First-principles data

* NiAs-type nickel bismuthide, (10-10) facet, film thickness 10.7 Å: r2SCAN meta-GGA (remark: doubtful: it includes the strain energy of another functional's geometry) surface formation energy 0.74 J/m2
* RuMo2TiN2 in Imm2, (100) facet, film thickness 4.2 Å: PET-MAD-S 1.6 (machine-learned potential) surface formation energy 1.85 J/m2
* cupric oxide in P63mc, (10-10) facet, film thickness 10.8 Å: DFT-LDA surface formation energy 0.75 J/m2
* BaSrF2I2 in R-3m, (11-20) surface, 6.4 Å film: DFT (PBEsol) surface formation energy 0.16 J/m2